Calculated properties

- FeIrRh3 (Cm, No. 8): GGA-PBEsol (remark: not the ground state) FeIr4–FeRh4 mixing energy (I4/m endmembers as reference) -10.99 meV/atom, Hill-averaged Poisson ratio 0.262, speed of sound (longitudinal, polycrystalline) 5.861 km/s, transverse elastic wave velocity in the polycrystal 3.328 km/s, elastic Debye temperature θD 465.7 K